DFT results

PET-OMat-S (machine-learned potential) predicts that Mn₃GeTe₄ (I4̄2m, #121) (remark: not the ground state) has a volume of 32.9 Å^3/atom.
GGA-PBEsol predicts that Mn4FePtNi4 (P4mm) (-0.8% biaxial strain in the (001) plane) has a volume of 12.0 Å^3/atom.